{"compound": "PtIr2Cu3", "space_group": "P-6m2, #187", "system": "+0.75% (0001) biaxial strain", "method": "HSE03", "near-Fermi-level density of states (DOS, window half-width ≈ 0.2 eV) [states/eV per atom]": 0.693, "strain energy [meV/atom]": 2.624, "mean in-plane normal stress in the tension-positive convention [GPa]": 3.900}
{"compound": "Sr3SSe2", "space_group": "Immm, #71", "method": "DD-RSH-CAM", "theoretical bandgap [eV]": 3.88}
{"compound": "CaBe2N2", "space_group": "I4/mcm, #140", "method": "PBEsol", "theoretical bandgap [eV]": 2.40}
{"compound": "Ti2CN4", "space_group": "P-3m1, #164", "method": "HSE06", "theoretical direct band gap [eV]": 2.707, "reciprocal of the direction-averaged inverse hole effective mass [mₑ]": 2.743}
{"compound": "Lu2In2S", "space_group": "R-3m, #166", "method": "vdW-DF2", "enthalpy of formation [eV per atom]": -0.81}
{"compound": "PtZnF4", "space_group": "I-4, #82", "method": "PBEsol", "remark": "doubtful", "reciprocal of the direction-averaged inverse hole effective mass [mₑ]": 0.861}
{"compound": "KRbLaAsSe4", "space_group": "P2/m", "method": "HSE06", "theoretical bandgap [eV]": 1.77}
{"compound": "AuGaSe2", "space_group": "I-42m, #121", "method": "PBEsol", "B0 [GPa]": 30}
{"compound": "BaAg2As2", "space_group": "I4/mmm", "method": "PBEsol", "enthalpy of formation [eV per atom]": -0.51}
{"compound": "ScCu4Cd", "space_group": "F-43m, #216", "system": "-1.2% (110) biaxial strain", "method": "r2SCAN", "remark": "without LO-TO splitting", "highest phonon wavenumber at q = 0 (without LO–TO splitting) [cm^-1]": 315}
{"compound": "FeNiCo2Ge8", "space_group": "Immm, #71", "method": "HSE06", "transverse sound velocity vt of the polycrystalline aggregate [km/s]": 2.774, "Debye temperature derived from elastic moduli [K]": 362.9}
{"compound": "Ta4CuGa", "space_group": "I422, #97", "method": "PBEsol+SOC", "remark": "doubtful: it includes the strain energy of another functional's geometry", "enthalpy of formation [eV per atom]": -0.11}